Q: What does PBEsol give for Cs2TlInO4 in P2/m, No. 10?
A: The Debye temperature from elastic constants is 274.9 K.

Q: What does PBEsol give for Zn4SSeTe2 in R3m, No. 160?
A: The Debye temperature from elastic constants is 255.5 K.

Q: What does HSE06 give for Hf2NbBi in P4/mmm?
A: The Debye temperature from elastic constants is 272.9 K.

Task: estimate the PBEsol result for HfPtPd2 in P4/mmm, No. 123.
Answer: Debye temperature from elastic constants 348.0 K

Q: What does PBEsol give for V2NbSb in Ama2, No. 40?
A: The Debye temperature from elastic constants is 425.8 K.

Task: estimate the PET-MAD-S 1.6 (machine-learned potential) result for TaRh in Cmcm.
Answer: Debye temperature from elastic constants 258.1 K

Q: What does rev-vdW-DF2 give for Ba4SrTe5 in R-3m?
A: The Debye temperature from elastic constants is 190.6 K.

Q: What does r2SCAN give for platinum diarsenide in C2/c, No. 15?
A: The Debye temperature from elastic constants is 298.5 K.
Measurements on PtAs2 (Pa-3) find a Debye temperature of 325 K (approximate).

Q: What does PET-MAD-S 1.6 (machine-learned potential) give for ZrW3O8 in P1, No. 1?
A: The Debye temperature from elastic constants is 510.9 K.

Q: What does PBEsol give for Cd4ZnS4Te in I-4m2?
A: The Debye temperature from elastic constants is 214.8 K.

Task: estimate the PBEsol result for Ti2MoGe2Si4 in C222, No. 21.
Answer: Debye temperature from elastic constants 647.3 K

Task: estimate the PBEsol result for SrCaSe6 in P-4.
Answer: Debye temperature from elastic constants 255.6 K

Task: estimate the HSE06 result for Ti4PAsBiSb in P2/m, No. 10.
Answer: Debye temperature from elastic constants 368.2 K

Task: estimate the PBEsol result for Ti2Rh2SbAs in P-4m2, No. 115.
Answer: Debye temperature from elastic constants 356.2 K

Task: estimate the PBEsol result for VW2 in P-3m1.
Answer: Debye temperature from elastic constants 371.5 K

Task: estimate the PBEsol result for In3GaAl3As7 in R3m, No. 160.
Answer: Debye temperature from elastic constants 297.2 K

Q: What does PBEsol give for LaYSiSe in R3m, No. 160?
A: The Debye temperature from elastic constants is 286.6 K.

Q: What does MACE-MPA-0 (machine-learned potential) give for La2Rh in Pnnm, No. 58?
A: The Debye temperature from elastic constants is 157.3 K.

Task: estimate the PBEsol result for CdIn2GeO6 in R-3, No. 148.
Answer: Debye temperature from elastic constants 437.0 K

Task: estimate the PBEsol result for CaSnTe2 in P4/mmm, No. 123.
Answer: Debye temperature from elastic constants 219.9 K

Task: estimate the HSE06 result for CaCu2Sn in P4/mmm.
Answer: Debye temperature from elastic constants 269.2 K

Q: What does HSE06 give for Ta2Ru2PtCo3 in C2/m, No. 12?
A: The Debye temperature from elastic constants is 472.2 K.

Task: estimate the PBEsol result for Be2ZnCdS4 in Pm.
Answer: Debye temperature from elastic constants 408.5 K

Q: What does PBEsol give for Sc4AsN3 in Pm-3m, No. 221?
A: The Debye temperature from elastic constants is 692.9 K.

Task: estimate the PBEsol result for In4Se5S in Pm.
Answer: Debye temperature from elastic constants 166.6 K

Q: What does PBEsol give for BaSr2Sc4O9 in R-3m, No. 166?
A: The Debye temperature from elastic constants is 480.6 K.

Task: estimate the rVV10 result for KLi2Bi in Pmmn, No. 59.
Answer: Debye temperature from elastic constants 176.2 K

Task: estimate the PBEsol result for Si4GeSn3 in R3m.
Answer: Debye temperature from elastic constants 283.7 K

Task: estimate the PBEsol result for HgCdZn2Te4 in P-4m2.
Answer: Debye temperature from elastic constants 178.9 K

Task: estimate the PET-OMat-S (machine-learned potential) result for HfThCl8 in I-4m2, No. 119.
Answer: Debye temperature from elastic constants 220.2 K

Task: estimate the PET-OMat-S (machine-learned potential) result for Pd4Pt2Ge3 in Amm2.
Answer: Debye temperature from elastic constants 230.9 K

Task: estimate the PBEsol result for CoAlSi in F-43m, No. 216.
Answer: Debye temperature from elastic constants 499.2 K